Calculated properties

compound; case; theory; remark; result
the reaction B2* → 2 B* on Si-terminated CoSi2(111); -; harmonic transition-state theory on RPBE//rev-vdW-DF2; "the saddle has no imaginary mode on a rigid slab; the barrier may be too low, as DFT didn't follow the whole path"; "log10 of the forward rate constant in s⁻¹ (200 °C) -3.5; log10 of the forward rate constant in s⁻¹ (300 °C) -0.6; log10 of the forward rate constant in s⁻¹ (400 °C) 1.4; log10 of the backward rate constant in s⁻¹ (300 °C, per site at unit coverages) 3.3"
AlFI2(ads) → AlI2(ads) + F(ads) on Al-terminated Al3Ta(110); -; harmonic transition-state theory on optB88-vdW//rev-vdW-DF2; the same calculation in rev-vdW-DF2 missed its lab check on barriers; "log10 of the forward rate constant in s⁻¹ (200 °C) 6.1; log10 of the forward rate constant in s⁻¹ (300 °C) 7.3; log10 of the forward rate constant in s⁻¹ (400 °C) 8.2; log10 of the backward rate constant in s⁻¹ (300 °C, per site at unit coverages) 12.7; log10 of the reaction probability per collision from the gas (300 °C) 0.0"
the reaction cyclo[CH(SiH)CHCHCHCH]* → cyclo[CH(Si)CHCHCHCH]* + H* on Si-terminated TaSi2(10-12); -; harmonic transition-state theory on optB88-vdW//rev-vdW-DF2; the same calculation in rev-vdW-DF2 missed its lab check on barriers; "log10 of the forward rate constant in s⁻¹ (200 °C) 12.9; log10 of the forward rate constant in s⁻¹ (300 °C) 12.9; log10 of the forward rate constant in s⁻¹ (400 °C) 13.0; log10 of the backward rate constant in s⁻¹ (300 °C, per site at unit coverages) 11.0"
reaction Ru(Me-amd)(CO)2* → Ru(Me-amd)(CO)* + CO* on Ru/Si-terminated CsCl-type RuSi(110); Me-amd: N,N'-dimethylacetamidinate; harmonic transition-state theory on RPBE//rev-vdW-DF2; -; "log10 of the forward rate constant in s⁻¹ (200 °C) 9.5; log10 of the forward rate constant in s⁻¹ (300 °C) 10.4; log10 of the forward rate constant in s⁻¹ (400 °C) 11.1; log10 of the backward rate constant in s⁻¹ (300 °C, per site at unit coverages) 7.7"
the reaction ring-C6* → chain-C6* on Ru(0001); chain-C6: a chain of bare carbon atoms, ring-C6: a ring of bare carbon atoms; harmonic transition-state theory on rev-vdW-DF2; this method missed its lab check on barriers; "log10 of the forward rate constant in s⁻¹ (200 °C) 5.5; log10 of the forward rate constant in s⁻¹ (300 °C) 6.9; log10 of the forward rate constant in s⁻¹ (400 °C) 8.0; log10 of the backward rate constant in s⁻¹ (300 °C) 0.1"
the reaction NHNH* → 2 NH* on Rh(111); -; harmonic transition-state theory on rev-vdW-DF2; this method missed its lab check on barriers; "log10 of the forward rate constant in s⁻¹ (200 °C) 5.2; log10 of the forward rate constant in s⁻¹ (300 °C) 6.6; log10 of the forward rate constant in s⁻¹ (400 °C) 7.6; log10 of the backward rate constant in s⁻¹ (300 °C, per site at unit coverages) -8.4; log10 of the reaction probability per collision from the gas (300 °C) 0.0"
CH(a) → C(a) + H(a) over the Al/Co-terminated CoAl(110) facet; -; harmonic transition-state theory on optB88-vdW//rev-vdW-DF2; the same calculation in rev-vdW-DF2 missed its lab check on barriers; "log10 of the forward rate constant in s⁻¹ (200 °C) 3.8; log10 of the forward rate constant in s⁻¹ (300 °C) 5.4; log10 of the forward rate constant in s⁻¹ (400 °C) 6.6"
C2H2* → 2 CH* on Si-terminated NbSi2(10-12); -; harmonic transition-state theory on rev-vdW-DF2; this method missed its lab check on barriers; "log10 of the forward rate constant in s⁻¹ (200 °C) 5.8; log10 of the forward rate constant in s⁻¹ (300 °C) 7.1; log10 of the forward rate constant in s⁻¹ (400 °C) 8.1; log10 of the backward rate constant in s⁻¹ (300 °C, per site at unit coverages) 3.5; log10 of the reaction probability per collision from the gas (300 °C) 0.0"
surface reaction CH2CHCHCHO(ads) + O(ads) → CH2CHCHCO(ads) + OH(ads) on Ir(211); -; harmonic transition-state theory on optB88-vdW//rev-vdW-DF2; "the same calculation in rev-vdW-DF2 missed its lab check on barriers; a much lower path may exist"; "log10 of the forward rate constant in s⁻¹ (200 °C, per site at unit coverages) -11.1; log10 of the forward rate constant in s⁻¹ (300 °C, per site at unit coverages) -6.9; log10 of the forward rate constant in s⁻¹ (400 °C, per site at unit coverages) -4.0; log10 of the backward rate constant in s⁻¹ (300 °C, per site at unit coverages) -5.3"
Al(CH3CH(CH2)CH3)2(acac)* dissociation into Al(CH3CH(CH2)CH3)2* and acac* on Al/Ir-terminated IrAl(110); acac: acetylacetonate; harmonic transition-state theory on RPBE//rev-vdW-DF2; "an earlier saddle may be higher; no saddle, and the path may rise further; the reactant is unbound in this method, so this means little"; "log10 of the forward rate constant in s⁻¹ (200 °C) 3.5; log10 of the forward rate constant in s⁻¹ (300 °C) 5.1; log10 of the forward rate constant in s⁻¹ (400 °C) 6.2"
N–O bond cleavage in adsorbed NO on Mo(111), leaving N* and O*; -; harmonic transition-state theory on rev-vdW-DF2; this method missed its lab check on barriers; "log10 of the forward rate constant in s⁻¹ (200 °C) 12.0; log10 of the forward rate constant in s⁻¹ (300 °C) 12.2; log10 of the forward rate constant in s⁻¹ (400 °C) 12.3; log10 of the backward rate constant in s⁻¹ (300 °C, per site at unit coverages) -11.8"
dissociation of adsorbed CH3C(N)NH into adsorbed CH3C(N)N and H on Co(0001); -; harmonic transition-state theory on r²SCAN+rVV10//rev-vdW-DF2; the same calculation in rev-vdW-DF2 missed its lab check on barriers; "log10 of the forward rate constant in s⁻¹ (200 °C) -0.9; log10 of the forward rate constant in s⁻¹ (300 °C) 1.6; log10 of the forward rate constant in s⁻¹ (400 °C) 3.3; log10 of the backward rate constant in s⁻¹ (300 °C, per site at unit coverages) 3.0"
the reaction Ir(acac)2* → Ir(CH3C(O)CHC(CH2)O)(acac)* + H* on Si-terminated IrSi(011) (axes b < a < c); acac: acetylacetonate; harmonic transition-state theory on optB88-vdW//rev-vdW-DF2; the same calculation in rev-vdW-DF2 missed its lab check on barriers; "log10 of the forward rate constant in s⁻¹ (200 °C) 6.4; log10 of the forward rate constant in s⁻¹ (300 °C) 7.3; log10 of the forward rate constant in s⁻¹ (400 °C) 8.0; log10 of the backward rate constant in s⁻¹ (300 °C, per site at unit coverages) 9.9"
AlCl2F(ads) → AlCl2(ads) + F(ads) on RhAl(110) with mixed Al/Rh termination; -; harmonic transition-state theory on optB88-vdW//rev-vdW-DF2; the same calculation in rev-vdW-DF2 missed its lab check on barriers; "log10 of the forward rate constant in s⁻¹ (200 °C) 5.8; log10 of the forward rate constant in s⁻¹ (300 °C) 7.1; log10 of the forward rate constant in s⁻¹ (400 °C) 8.1; log10 of the backward rate constant in s⁻¹ (300 °C, per site at unit coverages) 11.1; log10 of the reaction probability per collision from the gas (300 °C) 0.0"
reaction Ni(tmeda)Cl2* + SiH3* → Ni(tmeda)Cl* + SiH3Cl* on Ni-terminated δ-Ni2Si(100) (axes b < a < c); tmeda: tetramethylethylenediamine; harmonic transition-state theory on RPBE//rev-vdW-DF2; -; "log10 of the forward rate constant in s⁻¹ (200 °C, per site at unit coverages) -0.3; log10 of the forward rate constant in s⁻¹ (300 °C, per site at unit coverages) 2.2; log10 of the forward rate constant in s⁻¹ (400 °C, per site at unit coverages) 3.9; log10 of the backward rate constant in s⁻¹ (300 °C, per site at unit coverages) -3.1"
reaction SiI* + H* → HI* + Si* on Si-terminated ZrSi2(021) (axes c < a < b); -; harmonic transition-state theory on optB88-vdW//rev-vdW-DF2; "the same calculation in rev-vdW-DF2 missed its lab check on barriers; a lower path, on which other bonds change too, may exist; only an estimate, as no saddle converged"; "log10 of the forward rate constant in s⁻¹ (200 °C, per site at unit coverages) -2.6; log10 of the forward rate constant in s⁻¹ (300 °C, per site at unit coverages) 0.2; log10 of the forward rate constant in s⁻¹ (400 °C, per site at unit coverages) 2.1; log10 of the backward rate constant in s⁻¹ (300 °C, per site at unit coverages) 11.3"
reaction Sc(Me-amd)2* → Sc(CH3NC(CH3)NCH2)(Me-amd)* + H* on Al/Sc-terminated Al3Sc(111); Me-amd: N,N'-dimethylacetamidinate; harmonic transition-state theory on optB88-vdW//rev-vdW-DF2; the same calculation in rev-vdW-DF2 missed its lab check on barriers; "log10 of the forward rate constant in s⁻¹ (200 °C) 4.4; log10 of the forward rate constant in s⁻¹ (300 °C) 5.9; log10 of the forward rate constant in s⁻¹ (400 °C) 6.9; log10 of the backward rate constant in s⁻¹ (300 °C, per site at unit coverages) 5.3"
NH2(ads) → NH(ads) + H(ads) on HfN(100) with mixed Hf/N termination; -; harmonic transition-state theory on rev-vdW-DF2; "this method missed its lab check on barriers; the program warned about an electronic state"; "log10 of the forward rate constant in s⁻¹ (200 °C) -4.5; log10 of the forward rate constant in s⁻¹ (300 °C) -1.3; log10 of the forward rate constant in s⁻¹ (400 °C) 0.9; log10 of the backward rate constant in s⁻¹ (300 °C, per site at unit coverages) 2.2"
B–O bond cleavage in adsorbed BO, leaving B* and O*, on tetragonal MoSi2(112) with Si termination; -; harmonic transition-state theory on RPBE//rev-vdW-DF2; a lower path, on which other bonds change too, may exist; "log10 of the forward rate constant in s⁻¹ (200 °C) -5.6; log10 of the forward rate constant in s⁻¹ (300 °C) -2.3; log10 of the forward rate constant in s⁻¹ (400 °C) 0.0"
Ni(CH2CHCH2)(CH2CCH2)(ads) → Ni(CH2CHCH2)(ads) + CH2CCH2(ads) on NiSi2(111) with Si termination; -; harmonic transition-state theory on optB88-vdW//rev-vdW-DF2; the same calculation in rev-vdW-DF2 missed its lab check on barriers; "log10 of the forward rate constant in s⁻¹ (200 °C) 6.0; log10 of the forward rate constant in s⁻¹ (300 °C) 7.2; log10 of the forward rate constant in s⁻¹ (400 °C) 8.1; log10 of the backward rate constant in s⁻¹ (300 °C, per site at unit coverages) 3.1"
the reaction CHCHCHCHCC* → CCHCHCHCC* + H* on Mo/N-terminated β-Mo2N(001); -; harmonic transition-state theory on RPBE//rev-vdW-DF2; -; "log10 of the forward rate constant in s⁻¹ (200 °C) 9.5; log10 of the forward rate constant in s⁻¹ (300 °C) 10.3; log10 of the forward rate constant in s⁻¹ (400 °C) 10.8; log10 of the backward rate constant in s⁻¹ (300 °C, per site at unit coverages) 5.7"
dissociation of adsorbed NHN into adsorbed NH and N on Ni(111); -; harmonic transition-state theory on rev-vdW-DF2; this method missed its lab check on barriers; "log10 of the forward rate constant in s⁻¹ (200 °C) 5.5; log10 of the forward rate constant in s⁻¹ (300 °C) 6.6; log10 of the forward rate constant in s⁻¹ (400 °C) 7.4; log10 of the backward rate constant in s⁻¹ (300 °C, per site at unit coverages) -4.1"
elementary step TiF2* + H* ⟶ TiF* + HF* on Al-terminated γ-phase TiAl(110); -; harmonic transition-state theory on r²SCAN+rVV10//rev-vdW-DF2; "the same calculation in rev-vdW-DF2 missed its lab check on barriers; the energy of spin polarization is rev-vdW-DF2's; the saddle is only one stage's, and another may be higher; DFT didn't follow the whole path; the slab's lower magnetic state isn't used"; "log10 of the forward rate constant in s⁻¹ (200 °C, per site at unit coverages) -17.2; log10 of the forward rate constant in s⁻¹ (300 °C, per site at unit coverages) -11.5; log10 of the forward rate constant in s⁻¹ (400 °C, per site at unit coverages) -7.5; log10 of the backward rate constant in s⁻¹ (300 °C, per site at unit coverages) 11.0"
reaction ring-C6* → chain-C6* on Al-terminated θ-CuAl2(001); chain-C6: a chain of bare carbon atoms, ring-C6: a ring of bare carbon atoms; harmonic transition-state theory on RPBE//rev-vdW-DF2; the surface itself rearranges; "log10 of the forward rate constant in s⁻¹ (200 °C) 1.2; log10 of the forward rate constant in s⁻¹ (300 °C) 3.4; log10 of the forward rate constant in s⁻¹ (400 °C) 5.0"
surface reaction WOF4(ads) + H(ads) → WOF3(ads) + HF(ads) on W(110); -; harmonic transition-state theory on rev-vdW-DF2; "this method missed its lab check on barriers; the saddle is only one stage's, and another may be higher; a lower path, on which other bonds change too, may exist; DFT didn't follow the whole path"; "log10 of the forward rate constant in s⁻¹ (200 °C, per site at unit coverages) -7.9; log10 of the forward rate constant in s⁻¹ (300 °C, per site at unit coverages) -4.2; log10 of the forward rate constant in s⁻¹ (400 °C, per site at unit coverages) -1.6; log10 of the backward rate constant in s⁻¹ (300 °C, per site at unit coverages) 2.2"
loss of one N atom from adsorbed CH2N to the surface, forming CH2* and N*, on Si-terminated TiSi2 (C54) (111); -; harmonic transition-state theory on r²SCAN+rVV10//rev-vdW-DF2; the same calculation in rev-vdW-DF2 missed its lab check on barriers; "log10 of the forward rate constant in s⁻¹ (200 °C) 4.1; log10 of the forward rate constant in s⁻¹ (300 °C) 5.7; log10 of the forward rate constant in s⁻¹ (400 °C) 6.8; log10 of the backward rate constant in s⁻¹ (300 °C, per site at unit coverages) -1.5"
the reaction Me-amd* → CH3CNCH3* + CH3N* on Al-terminated RuAl(100); Me-amd: N,N'-dimethylacetamidinate; harmonic transition-state theory on rev-vdW-DF2; this method missed its lab check on barriers; "log10 of the forward rate constant in s⁻¹ (200 °C) 0.7; log10 of the forward rate constant in s⁻¹ (300 °C) 2.8; log10 of the forward rate constant in s⁻¹ (400 °C) 4.2; log10 of the backward rate constant in s⁻¹ (300 °C, per site at unit coverages) 8.0"
reaction AlH3(N(CH3)3)* → AlH3* + N(CH3)3* on Al/Ni-terminated NiAl(110) precovered with 1.2 acac per nm²; 1.64 nm² cell, acac: acetylacetonate; harmonic transition-state theory on rev-vdW-DF2; "this method missed its lab check on clean surfaces' barriers; only an estimate, as no saddle converged; may be too fast, as any rise to the separated fragments isn't counted"; "log10 of the forward rate constant in s⁻¹ (200 °C) 6.2; log10 of the forward rate constant in s⁻¹ (300 °C) 7.5; log10 of the forward rate constant in s⁻¹ (400 °C) 8.4; log10 of the reaction probability per collision from the gas (300 °C, if the layer doesn't block it) 0.0"
SiF4* → SiF3* + F* on the Ni/Si-terminated NiSi(010) surface (lattice parameters b < a < c); -; harmonic transition-state theory on optB88-vdW//rev-vdW-DF2; the same calculation in rev-vdW-DF2 missed its lab check on barriers; "log10 of the forward rate constant in s⁻¹ (200 °C) 4.5; log10 of the forward rate constant in s⁻¹ (300 °C) 5.8; log10 of the forward rate constant in s⁻¹ (400 °C) 6.7; log10 of the backward rate constant in s⁻¹ (300 °C, per site at unit coverages) -0.3; log10 of the reaction probability per collision from the gas (300 °C) -7.0"
CH3C(CH)N(ads) → CH3CCH(ads) + N(ads) on Si-terminated Mo3Si(110); -; harmonic transition-state theory on r²SCAN+rVV10//rev-vdW-DF2; the same calculation in rev-vdW-DF2 missed its lab check on barriers; "log10 of the forward rate constant in s⁻¹ (200 °C) -2.2; log10 of the forward rate constant in s⁻¹ (300 °C) 0.5; log10 of the forward rate constant in s⁻¹ (400 °C) 2.4; log10 of the backward rate constant in s⁻¹ (300 °C, per site at unit coverages) 7.6"
surface reaction N2H4* + I* ⟶ NH2NH* + HI* on the N/Ti-terminated TiN(100) slab; -; harmonic transition-state theory on optB88-vdW//rev-vdW-DF2; "the same calculation in rev-vdW-DF2 missed its lab check on barriers; a lower minimum lies just before the saddle"; "log10 of the forward rate constant in s⁻¹ (200 °C, per site at unit coverages) -1.3; log10 of the forward rate constant in s⁻¹ (300 °C, per site at unit coverages) 1.4; log10 of the forward rate constant in s⁻¹ (400 °C, per site at unit coverages) 3.3"
CC(O)C(O)O* → CCO* + CO2* on Cu(111); -; harmonic transition-state theory on rev-vdW-DF2; this method missed its lab check on barriers; "log10 of the forward rate constant in s⁻¹ (200 °C) 12.7; log10 of the forward rate constant in s⁻¹ (300 °C) 12.8; log10 of the forward rate constant in s⁻¹ (400 °C) 13.0; log10 of the backward rate constant in s⁻¹ (300 °C, per site at unit coverages) -3.7"